Computed values

According to DFT-HSE06, a nearest-neighbor W_Hf–V_O pair in m-HfO2 (O site in a shell of 4 Hf, mean radius 2.20 Å, charge states +1 and 0 with net moments of 1 μB and 2 μB respectively) (remark: the host also self-traps holes; such barriers missed their lab check, and real ones can be far lower) has an E_b (Marcus), hole capture, q = 0 of 2.48 eV. According to DD-r2SCAN, Ge on Si's site next to a vacancy of O in alpha-quartz SiO2 in P3221 (net spin 1 μB at charge +1 and 0 μB at charge 0, in a metastable form at charge 0) (remark: one charge is never the lowest (negative U); such barriers missed their lab check, and real ones can be far lower) has an activation barrier for capture of an electron at charge +1, Marcus model of 2.11 eV and an E_b (Marcus), hole capture, q = 0 of 2.20 eV. According to HISS, a nearest-neighbor Ga_Hf–V_O pair in ordered Hf0.5Zr0.5O2 in Pc (O site, CN = 2 Hf + 1 Zr, ⟨d⟩ = 2.11 Å, M = 1 μB (q = +2) and 0 μB (q = +1)) (remark: such barriers missed their lab check, and real ones can be far lower) has an activation barrier for capture of an electron at charge +2, Marcus model of 2.47 eV. At the DFT-HSE06 level, interstitial H in rutile TiO2 in P42/mnm (net spin 0 μB at charge +1 and 1 μB at charge 0) (remark: depends on the cell's size; the host also self-traps holes; from an extrapolated curve; such barriers missed their lab check, and real ones can be far lower) shows an E_b (Marcus), hole capture, q = 0 of 1.36 eV. At the DD-r2SCAN level, Re on Ga's site in β-Ga2O3 in C2/m (on the Ga site with 6 O neighbours at a mean 2.00 Å, net spin 2 μB at charge +2 and 3 μB at charge +1) (remark: the carrier changes its orbital on the way; the host also self-traps holes; such barriers missed their lab check, and real ones can be far lower) shows an E_b (Marcus), hole capture, q = +1 of 0.33 eV. At the DFT-r2SCAN level, a nearest-neighbor S_As–V_As pair in zinc-blende GaAs (total spin moment of 0 μB in the +2 charge state and 1 μB in the +1 charge state) (remark: one charge is never the lowest (negative U); the pair isn't bound at some charges; the carrier changes its orbital on the way; one vibration describes it poorly; such barriers missed their lab check, and real ones can be far lower) shows an activation barrier for capture of an electron at charge +2, Marcus model of 0.01 eV, a classical hole-capture energy barrier from the crossing of the configuration-coordinate curves, initial charge +1 of 0.07 eV and an E_b (Marcus), hole capture, q = +1 of 0.02 eV. At the DFT-r2SCAN level, the Tc_Zr defect in m-ZrO2 (total spin moment of 3 μB in the 0 charge state and 2 μB in the -1 charge state) (remark: such barriers missed their lab check, and real ones can be far lower) shows an activation barrier for capture of an electron at charge 0, Marcus model of 0.00 eV. According to HISS, a nearest-neighbor Ti_Si–V_Si pair in 4H-SiC (hk configuration on Si sites, total magnetic moment 2 μ_B for q = -2 and 1 μ_B for q = -3) (remark: such barriers missed their lab check, and real ones can be far lower) has an activation barrier for capture of an electron at charge -2, Marcus model of 0.02 eV.